{"compound": "an isolated pair of neutral Lu and Re atoms", "system": "lowest electronic state found, spin-unrestricted", "method": "scalar-relativistic CCSD(T)", "remark": "unlike r2SCAN's", "number of unpaired electrons (n_α − n_β) at r = 0.4 Å": 0.00}
{"compound": "two-atom system of uncharged Hf and Tl in free space", "system": "lowest unrestricted SCF solution located", "method": "scalar-relativistic r2SCAN", "remark": "spin-contaminated, so the true ground state's may differ", "number of unpaired electrons (n_α − n_β) at r = 1.8 Å": 1, "number of unpaired electrons (n_α − n_β) at r = 2 Å": 1, "number of unpaired electrons (n_α − n_β) at r = 2.2 Å": 1, "number of unpaired electrons (n_α − n_β) at r = 2.4 Å": 3}
{"compound": "two-atom system of uncharged Re and Ir in free space", "system": "lowest unrestricted SCF solution located", "method": "scalar-relativistic r2SCAN", "number of unpaired electrons (n_α − n_β) at r = 1.6 Å": 2, "number of unpaired electrons (n_α − n_β) at r = 1.8 Å": 2, "number of unpaired electrons (n_α − n_β) at r = 2 Å": 4}